DFT results

formula, space group, case, functional, remark, result
clean m-HfO2(001), -, "etch step *HfBr2 + HBr(g) → *HfBr2-Br + H (on 1 O), where Br is shared with Hf (HBr splitting its H-Br bond; once the site has reacted with 2 HBr), 1.06 nm² cell", r2SCAN+rVV10, "the surface is metastable, as it has a lower form", "interatomic Hf-Br distance in the activated complex (bond made by the reaction) 3.45 Å; interatomic Br-H distance in the activated complex (bond cleaved by the reaction) 1.53 Å; lower bound on ν‡, the imaginary frequency at the saddle point 91 cm^-1"
Si2H6 adsorbed on Ni-terminated δ-Ni2Si(100) (axes b < a < c) precovered with 13.4 Si per nm², -, 1.05 nm² cell, RPBE//rev-vdW-DF2, the same calculation in rev-vdW-DF2 missed its lab check on clean surfaces; it may split as it lands; it binds differently on the clean surface, adsorption energy relative to that on the clean surface (positive = destabilized) 2.31 eV
bixbyite In2O3, Ia-3, "Hf on In's site next to a vacancy of In, charge -1, spin 1/2, on the In site with 6 O at a mean 2.18 Å and the In site with 6 O at a mean 2.19 Å, about C1 symmetry, nucleus: In with 6 O at 2.06 to 2.30 Å, 2.3 Å from the atom with the most spin", HSE06, this charge is never the stable one, NQCC of ¹¹⁵In 120 MHz; ηQ 0.68; Voronoi spin population of the atom -0.006 electrons; PAW-sphere s spin population of the atom -0.006 electrons; PAW-sphere p spin population of the atom -0.005 electrons; Nd↑ − Nd↓ in the atom's PAW sphere 0.002 electrons
defect complex of N_O and F near the interface of amorphous SiO2 on amorphous InGaZnO4, -, 1.3 Å into the amorphous InGaZnO4 from interface 1, TASK, one site in one model; shallow levels aren't counted; includes a wider rearrangement of the stack; its depth differs with its charge, stable charge state at the VBM of amorphous InGaZnO4 4 e; stable charge state with the Fermi level at the conduction band minimum of a-InGaZnO4 -2 e
low quartz (SiO2), -, "Sn incorporated on the Si sublattice adjacent to the Li interstitial, in its lowest form at each charge", r2SCAN, not checked against measurements, "charge-state transition level (+1/0) referenced to the VBM 3.83 eV; dε(+1/0)/dP, referenced to the VBM 98 meV/GPa; pressure coefficient of EC − ε(+1/0) -5 meV/GPa"
GaN, -, "B incorporated on the Ga sublattice adjacent to Be incorporated on the Ga sublattice, charge 0, Cs symmetry, local vibrational mode: the 10th highest of 11, in a phonon gap", r2SCAN, -, fraction of the mode's kinetic energy on one N atom 1.70 Å from the defect Be atom 0.03; fraction of the mode's kinetic energy on one N atom 1.69 Å from the defect Be atom 0.02; fraction of the mode's kinetic energy on one N atom 1.71 Å from the defect Be atom 0.02; vibration angle of the defect's Be atom with respect to the c-axis 2 deg
Si2CN4, "Aea2, #41", Cr interstitial, DD-RSH-CAM, a lower state may be missing; less sure for a partly filled d or f shell; a charge may not be stable; the carriers may be the host's own; this method missed its lab check, charge-state transition level (+3/+2) referenced to the VBM 0.21 eV; charge-state transition level (+3/+2) under the CBM 7.25 eV
β-Si3N4(0001) covered with NH2 (6.0 nm⁻²) and NH (6.0 nm⁻²), -, "band of the C-C stretch of CH2 bonded to C and Si (mixed with the rock of CH3 bonded to C; the higher in wavenumber of 2 such; one mode per cell) at the reacting site after the step N-H* + Si(nPr)(OMe)3 → N-Si(nPr)(OMe)2* + MeOH, 1.5 nm² cell", PBEsol, the product may have lower forms, mean internuclear distance r of the bonds taking part in the stretch 1.528 Å
m-ZrO2, -, "F incorporated on the O sublattice adjacent to Ge incorporated on the Zr sublattice, charge 0, spin 1/2, on the O site with 3 Zr at a mean 2.09 Å, about C1 symmetry, nucleus: F with 2 Zr at 2.10 to 2.22 Å, part of the defect, 2.48 Å from the atom with the most spin", HSE06, this charge is never the stable one, Voronoi spin population of the atom 0.041 electrons; PAW-sphere s spin population of the atom 0.003 electrons; PAW-sphere p spin population of the atom 0.017 electrons
CH3OH(ads) on C2H5-precovered Ru(10-15) with a C2H5 areal density of 5.9 × 10^14 cm⁻², -, 1.35 nm² cell, rev-vdW-DF2, the layer has a lower arrangement that the search missed; the search may have missed a lower arrangement of the layer, smallest bond length between O of the adsorbate and Ru of the surface 2.39 Å; length of the longest C-H bond within the adsorbed species 1.10 Å; C-O bond length of the adsorbed species 1.43 Å; O-H bond length of the adsorbed species 1.00 Å
"dimerized Ge(100) (2×1) with a monolayer of H, one on each dimer atom", -, "In atom (in C2H6In; bonded to 2 C, and to Ge of the surface) of the adsorbed product of the step Ge-H* + InMe3 → Ge-InMe2* + CH4, coverage 0.78 per nm²", r2SCAN ΔSCF on r2SCAN+rVV10 geometries, "its lab check passed, but had no case like this; its calibration, in a metal, may not carry over; the product may have lower forms", BE(In 3d5/2) relative to E_vac of the surface prior to adsorption (single-line experimental calibration) 449.19 eV
"indium zinc oxide (amorphous, 1 In per 3 Zn)", -, "Zn atom (bonded to 4 O; 3.91 Å from the defect) at interstitial H (charge -1; as H on metal; nearest metals Zn at 1.6 Å, Zn at 1.7 Å, Zn at 2.0 Å, Zn at 2.6 Å and Zn at 3.4 Å)", LAK on r2SCAN geometries, such values missed their lab check; a learned potential made the glass; usually not the lowest form at this charge, ⁶⁷Zn C_Q 15.1 MHz
pristine Ta(110), -, "surface Ta atom (bonded to 10 Ta, and to 2 C of the adsorbate; 0.1 Å above the adsorbate-free surface's top heavy atom; one of 3 alike) beside the adsorbed product of the step RuCp2 → Ru(C5H5)* + C5H5*, coverage 0.81 per nm²", PBEsol ΔSCF on r2SCAN+rVV10 geometries, "its lab check passed, but had no case like this; the product may have lower forms", "Ta 4f7/2 binding energy (referenced to the Fermi level, calibrated to one measured line) 22.18 eV; Ta 4f7/2 BE shift from the substrate signal 0.61 eV"
AlH2Cp adsorbed on Al/Cu-terminated η2-CuAl(001) (axes b < c < a), -, -, optB88-vdW//rev-vdW-DF2, the same calculation in rev-vdW-DF2 missed its lab check on binding energies, Gibbs adsorption energy within the harmonic approximation at 200 °C and 10 Pa -0.83 eV; Gibbs adsorption energy within the harmonic approximation at 300 °C and 10 Pa -0.56 eV; Gibbs adsorption energy within the harmonic approximation at 400 °C and 10 Pa -0.29 eV
"the aqueous cleavage of the Ga-O bond of Ga(OH)2(H2O)-OSn(OH)3 (a cluster model of an oxide of In, Ga, Zn or Sn, such as IGZO or ITO) by HF2⁻", -, "3 further explicit waters, etchant at 1 mol/L, a path on which the metal first binds the new group", ωB97M-V/SMD//B3LYP-D4, "this method missed its lab check; the change with temperature is unreliable; the metal has fewer neighbors than in many solids, so may react far more easily than its film; the metal may hold too few waters; ωB97M-V's barriers on metals are below measured ones; forms with a further bridge, which can be much lower, were left out", ΔG‡ at 80 °C (maximum rise in G from the reactants or any prior minimum) 36.6 kJ mol⁻¹; log10 of the pseudo-first-order Eyring rate constant per bond in s⁻¹ at 80 °C and 1 mol/L etchant 7.4
"indium gallium oxide (amorphous, 1 In per 1 Ga)", -, "In atom (bonded to 5 O; 3.86 Å from the defect) at interstitial H (charge -1; as a hydroxyl; nearest metals In at 2.4 Å, Ga at 2.6 Å, In at 2.8 Å, Ga at 3.1 Å and Ga at 3.3 Å)", LAK on r2SCAN geometries, "such values missed their lab check, which had only other elements; a learned potential made the glass; metals trap two of the electrons, and in HSE06 such forms are almost never as stable as charge +1", QCC C_Q for In-115 -164 MHz